Calculated properties

non-crystalline HfO2 with 6.7 surface OH groups per square nanometer, reaction O-H* + Hf(MeCp)2Me(OMe) → O-Hf(MeCp)2Me* + MeOH (Hf(MeCp)2Me(OMe) = methoxo(methyl)bis(methylcyclopentadienyl)hafnium) at a full inhibitor layer of butylphosphonic acid (bound by BuPO3H2 + OH* → PC4H10O3* + H2O; 3.3 per nm²), less one molecule per cell,, 1.19 nm² cell, gas at 10 Pa / transition-state theory on r2SCAN+rVV10 (remark: not checked against measurements; from a constrained structure, not a true saddle; one patch of a glass that a learned potential made; with estimated vibrations) / log10 of the first-order pre-exponential factor for reaction of the adsorbed species in s⁻¹ at 250 °C 10.8 / lg(k/s⁻¹) for the reaction starting from the adsorbed state, 250 °C 0.2
B4 zinc oxide, point defect As_O, charge -1, no free-carrier scattering, 1e20 defects/cm³, averaged over directions / PBEsol (partly with r2SCAN force constants) + T-matrix and Boltzmann transport (remark: the same calculation in r2SCAN missed its lab check on dopants that give free carriers; the defect's scattering is probably a little low) / κ_lat at 300 K with the defect modeled as a pure force-constant perturbation 29.8 W/(m·K)
Ir(111) (clean surface), surface Ir atom (bonded to 9 Ir, and to P of the adsorbate; 0.1 Å above the adsorbate-free surface's top heavy atom) beside reacted PH3 (split into PH2 (on Ir) and H (on Ir)), coverage 0.98 per nm² / r2SCAN ΔSCF on r2SCAN+rVV10 geometries (remark: its lab check passed, but had no case like this; other products may be lower) / Ir 4f7/2 core-level binding energy relative to E_F (calibrated against one experimental peak) 60.64 eV / E_B(Ir 4f7/2) − E_B(substrate Ir 4f7/2) -0.17 eV / Ir 4f7/2 core-level shift excluding final-state screening, relative to the same line of the substrate -0.34 eV / relaxation contribution to the Ir 4f7/2 chemical shift with respect to the substrate peak 0.17 eV
gaseous ZrF2(NMe2)2, name: bis(dimethylamido)difluorozirconium / ωB97M-V//ωB97X-D3(BJ) / N 2p contribution to the hole orbital after ionisation without geometry relaxation 67 % / H 1s contribution to the hole orbital after ionisation without geometry relaxation 17 % / Zr 4d contribution to the hole orbital after ionisation without geometry relaxation 8 % / RMS radius of the vertically ionized orbital 1.5 Å
gas-phase reaction Al(CH3CH(CH2)CH3)Br2 → Al(CH3)Br2 + CH3CHCH2 / RPBE//PBE0-D3(BJ) (remark: the same calculation in ωB97M-V missed its lab check on main-group barriers) / Eyring activation enthalpy at 298 K (single step) 139.6 kJ/mol
Ia-3 phase of In2O3 in which thallium substitutes for 6.25% of the indium atoms (1.9×10²¹ dopants per cm³), periodic array of neutral dopants, site beside 6 O, at the undoped r2SCAN lattice, site symmetry 2, no spin-orbit coupling / TASK on r2SCAN geometries (remark: not checked against measurements; another form is close in energy, and other methods may prefer it) / conduction electron group velocity as a fraction of the undoped band's at the filling level for one electron per dopant atom, corrected for folding by the dopant superlattice 0.90 / spectral weight of the unfolded conduction band at the level corresponding to one electron per dopant 66 % / site-projected CB weight on Tl (at the filling level for 1 electron/dopant) 27 % / contribution of the replaced host atom to the conduction band before doping, at the Fermi level for one electron per dopant 3.3 %
the aqueous cleavage of the Si-O bond of SiF3-OB(OH)2 (a cluster model of borosilicate glass) by HF, 3 further explicit waters, etchant at 1 mol/L, associative path / PBE0-D3(BJ)/SMD//B3LYP-D4 (remark: this method missed its lab check) / Gibbs free energy of activation ΔG‡ at 25 °C for the greatest climb from the reactants or any previously reached minimum 33.2 kJ/mol / log₁₀(k_TST/s⁻¹) per bond (25 °C, [etchant] = 1 M) 7.0
product complex for the gas-phase abstraction reaction MoO2Br2 + CH3 → MoO2Br + CH3Br, doublet / r2SCAN-D4//ωB97X-D3(BJ) (remark: not checked against measurements) / relative enthalpy at 298 K (vs. separated reactants) 22.2 kJ/mol
bilayer of α-In2Se3 (fourfold side down) on α-In2Se3 (fourfold side up) midway between AcBbA BcCaB and AcBbA CaAbC stacking, at -4% biaxial strain, sites lettered from the bottom, anions in capitals / r2SCAN+rVV10 (remark: not checked against measurements; a layer's own planes slip at some shifts, so it may keep its form only by symmetry) / total energy with respect to the AcBbA BcCaB configuration 15.35 meV per unit cell / interlayer spacing d (between the facing atomic planes) 3.311 Å
individual C atom on the (100) surface of W / transition-state theory on PBEsol with r2SCAN+rVV10's prefactor (remark: the same calculation in r2SCAN+rVV10 missed its lab check on barriers) / site-to-site jump frequency per path along the easiest direction at 25 °C 7.3e-19 s⁻¹ / site-to-site jump frequency per path along the easiest direction at 100 °C 1.4e-12 s⁻¹ / site-to-site jump frequency per path along the easiest direction at 250 °C 1.9e-05 s⁻¹ / site-to-site jump frequency per path along the easiest direction at 400 °C 0.18 s⁻¹
non-crystalline SiO2 with 4.1 surface OH groups per square nanometer, tetrakis(tert-butoxo)hafnium adsorbed on a full inhibitor layer of trimethoxy(propyl)silane (bound by Si(nPr)(OMe)3 + H* → SiC5H13O2* + CH4O; 2.8 per nm²), less one molecule per cell,, 1.45 nm² cell, gas at 10 Pa / transition-state theory on HSE06-D3(BJ)//r2SCAN+rVV10 (remark: not checked against measurements; crowded by its periodic images; one patch of a glass that a learned potential made; the slab has a lower form; with estimated vibrations) / log10 θ_mol,eq (fractional, non-reactive) at 250 °C -8.1
hydrogenated amorphous silicon carbonitride (SiCN:H) with 21% H (modelled as Si46N32C26H28), reaction Si-C + H2O → Si-OH + H-C of one molecule with one Si-C bond, at one 1.92 Å bond picked for a low transition state, with the attacked Si bonded to 2 N and 2 C, and the leaving C to 1 H and 3 Si at angles of 84°, 111° and 113° to the bond / r2SCAN+rVV10 (remark: barely checked against measurements; the glass is a bond-switching model; other bonds change too; this glass's gap and easiest reactions may be those of defects; probably about 0.2 eV too low, to judge by coupled cluster on molecules; the highest of 2 saddles; a higher saddle may lie on the way) / barrier height from the molecule's lowest-energy configuration adjacent to the bond 0.48 eV